First-principles data

amorphous SiO2 with 4.1 OH/nm², reaction O-H* + Mo(NMe2)4 → O-Mo(NMe2)3* + HNMe2 (Mo(NMe2)4 = tetrakis(dimethylamido)molybdenum) at a full inhibitor layer of acetic acid (bound by AcOH + OH* → C2H3O2* + H2O; 3.4 per nm²), A = 1.45 nm² per cell by r2SCAN+rVV10 (remark: not checked against measurements; from a constrained structure, not a true saddle; one patch of a glass that a learned potential made; the slab has a lower form) => transition-state energy referenced to the reactants at infinite separation 0.25 eV, transition-state energy relative to the adsorbed state 1.01 eV
NH2/NH-terminated amorphous Si3N4 (4.3 NH2/nm², 4.3 NH/nm²), reaction [CHO2]* + HfCl4 → Cl* + [CHO2]HfCl3 at a full inhibitor layer of HCOOH (bound by HCOOH + NH2* → CHO2* + NH3; 4.3 per nm²), A = 1.16 nm² per cell by r2SCAN+rVV10 (remark: not checked against measurements; its edge-sharing tetrahedra may be unusually reactive; one patch of a glass that a learned potential made; the slab has a lower form) => transition-state energy referenced to the reactants at infinite separation 0.48 eV, transition-state energy relative to the adsorbed state 2.12 eV, reaction energy from the separated reactants to the adsorbed products -0.78 eV, ΔE_rxn (separated reactants → separated products) 0.20 eV